Rh$_\text{Ga}$ in InGaZnO$_4$ in P2/m (ordered-cation model, N↑ − N↓ equivalent to 1 μB at q = +1 and 2 μB at q = 0) was studied in HISS (remark: such barriers missed their lab check, and real ones can be far lower), where its classical electron trapping barrier from configuration-coordinate potential energy curves, defect charge +1 before capture equals 0.15 eV, its Marcus barrier for electron capture in charge state +1 equals 0.18 eV, its classical hole capture barrier at charge 0 from the configuration coordinate diagram equals 0.05 eV and its ΔE$_b$ for h⁺ capture (Marcus), initial charge state 0 equals 0.03 eV.
Ru$_\text{Hf}$ in monoclinic HfO$_2$ (total magnetic moment 1 μB for q = -1 and 0 μB for q = -2) was studied in hybrid DFT (HSE06) (remark: such barriers missed their lab check, and real ones can be far lower), where its classical electron trapping barrier from configuration-coordinate potential energy curves, defect charge -1 before capture equals 0.15 eV and its Marcus barrier for electron capture in charge state -1 equals 0.12 eV.